First-principles data

At the GGA-PBEsol level, orthorhombic ordered In$_{0.25}$Al$_{0.25}$Ga$_{0.5}$P [Amm2] shows a formation energy per atom of -0.38 eV per atom.
At the PBE0 level, tetragonal Pb$_4$ZnS$_5$ (lead zinc sulfide) [I-4m2] shows a calculated lowest direct band-gap energy E$_{dir}$ of 1.983 eV.